* zircon-type thorium germanate(110), 12.8 Å film: HSE06+D3(BJ) VBM depth below vacuum 8.12 eV
* rhombohedral ordered Mg₀.₅Zn₀.₅S(112̄0) in R3m, 5.8 Å film: HSE06@PBE VBM depth below vacuum 6.86 eV
* monoclinic CdZn₂SSe₂(010) in Cm, 8.1 Å film: PBE VBM depth below vacuum 5.81 eV
* orthorhombic In₂Te₅ (diindium pentatelluride) in Cmc2₁, nanosheet, 1 layer: rev-vdW-DF2 VBM depth below vacuum 5.16 eV
* zinc-blende ZnO(110), 8.2 Å film: PBE0@PBE VBM depth below vacuum 7.89 eV [experiment: ZnO (P63mc): ionisation energy = 8 eV (approximate)]
* monoclinic SnPtS₂Se₂ in P2/m, nanosheet, 2 layers: LDA VBM depth below vacuum 6.06 eV
* orthorhombic ZrGeO₄ (zirconium germanate) in Cmmm, (100) face, 9.8 Å film: PBEsol VBM depth below vacuum 7.59 eV
* příbramite (CuSbSe2) in Pnma, (010) surface, 4.0 Å film: PBE VBM depth below vacuum 4.89 eV [experiment: CuSbSe2 (Pnma): ionisation energy = 4.88 eV (hydrazine solution-processed film)]
* monoclinic ordered Hg₀.₇₅Zn₀.₂₅Se₀.₅Te₀.₅(010) in Cm, 6.6 Å film: PBEsol VBM depth below vacuum 5.13 eV
* WMoTe4 in Pmma, sheet, 1 layer: rev-vdW-DF2 VBM depth below vacuum 5.00 eV
* orthorhombic Sb₂Te₃ (antimony telluride) in Pnma, nanosheet, 1 layer: PBE+D4 VBM depth below vacuum 4.78 eV
* Al2NP in P3m1, (11-20) surface, 5.2 Å film: HSEsol VBM depth below vacuum 5.93 eV
* hexagonal NaBaP(101̄0) in P6̄2m, 6.8 Å film: r²SCAN VBM depth below vacuum 2.58 eV
* rhombohedral TlGaPAs(112̄0) in R3m, 6.2 Å film: SCAN VBM depth below vacuum 5.21 eV
* trigonal Ga₂AlAsSb₂(112̄0) in P3m1, 8.6 Å film: HSEsol VBM depth below vacuum 5.26 eV
* monoclinic BiSb₃Te₆ in Cm, nanosheet, 2 layers: HSEsol VBM depth below vacuum 4.98 eV